As measured, SiO2 (amorphous) has an electron mass of 0.5 m_e (film, tunnelling effective mass, thermally grown thin oxide, Fowler-Nordheim tunnelling). When rutile-type silica ([001], [110] shear strain component = +4.5%) is calculated with DFT-LDA, the electron effective mass m* is 0.46 m₀.
We ran DFT (PBEsol) on BaSrTi2O6 (Pm) (+1.5% uniaxial strain along [010]) (remark: doubtful: the cells may differ in a second way, such as a distortion that only some of them made, so their differences needn't come from the stated change) and found that its electron effective mass m* is 0.58 m₀.
When layered perovskite Na$_{2}$La$_{2}$Ti$_{3}$O$_{10}$ (biaxially strained by +4.5% in the (001) plane) is calculated with DFT (PBEsol), the electron effective mass m* is 0.65 m₀.
When CsCuO (cesium copper oxide) (I4/mmm, no. 139) is calculated with DFT (PBEsol), the electron effective mass m* is 0.36 m₀.
We ran DFT (PBEsol) on Sr$_{2}$HfZrO$_{6}$ (strontium hafnium zirconium oxide) (P4/mmm, no. 123) and found that its electron effective mass m* is 0.49 m₀.
We ran optB88-vdW on InGa$_{3}$Se$_{3}$S (P3m1, no. 156) (biaxially strained by +2% in the (0001) plane) (remark: doubtful: the gap is so narrow that the bands may be inverted) and found that its electron effective mass m* is 0.09 m₀.
When SbFeO3 (R3m) (-0.75% uniaxial strain along [0001]) is calculated with DFT (PBE), the electron effective mass m* is 3.07 m₀.
We ran vdW-DF-cx on Ga$_{4}$TeSe$_{3}$ (P3m1, no. 156) (-2.4% uniaxial strain parallel to [11-20]) and found that its electron effective mass m* is 0.10 m₀.
When K$_{4}$NaCl$_{5}$ (potassium sodium chloride) (C2/m, no. 12) (biaxially strained by -1% in the (001) plane) is calculated with DFT (PBE), the electron effective mass m* is 0.45 m₀.
We ran DFT-LDA on potassium triselenide (Cmc2$_{1}$, no. 36) ((010) in-plane biaxial strain of -3%, no out-of-plane cell relaxation) and found that its electron effective mass m* is 0.55 m₀.
When YLuSi2O7 (C2/m) (-1.5% biaxial strain in the (100) plane, other dimensions held) is calculated with DFT (r2SCAN), the electron effective mass m* is 0.51 m₀.
We ran LAK on Ce$_{3}$HfO$_{8}$ (cerium hafnium oxide) (P4/mmm, no. 123) (pressure: 4.5 GPa) (remark: doubtful) and found that its electron effective mass m* is 8.53 m₀.